tetragonal Co₂RuTa (space group I4/mmm, #139), -0.8% isotropic strain within the (001) plane; LDA (VWN); calculated band gap 0.00 eV
tetragonal AlFeGe (space group I4mm, #107); AM05; net magnetization 0.33 μB per atom
cubic AsMgZr₃ (space group Pm-3m, #221); MS1; D(E) averaged from about 0.2 eV below to about 0.2 eV above E_F 0.716 states/eV per atom
trigonal Ca₂CdO₃ (space group P-3m1, #164), in the Ca₂MgO₃ lattice; G0W0+BSE; binding energy of the first direct exciton 0.659 eV; refractive index at λ = 589 nm from the Bethe–Salpeter equation 2.050